First-principles data

- in-plane Au diffusion at the Cu(111)/TiN(111) coincidence interface (Ti-terminated TiN), matched at 4:3 surface cells, rotated by 30°, TiN strained by -2.4% and -2.4%: r2SCAN meta-GGA (remark: this method missed its lab check; an idealized interface; may depend on the cell's width) Au interstitial(cy) migration barrier along [-101] 0.92 eV, Au interstitial(cy) migration barrier along [1-21] 0.92 eV